First-principles data

| compound | method | spacing [Å] |
|---|---|---|
| Rh(111) on SiO2(001) (α-cristobalite structure) | r2SCAN+rVV10 | 1.74 |